Within r2SCAN, Ga3O3N (space group P-6) is found to have an average Bader volume of Ga of 9.1 Å³, an average Bader volume of O of 14.8 Å³ and an average Bader volume of N of 17.1 Å³.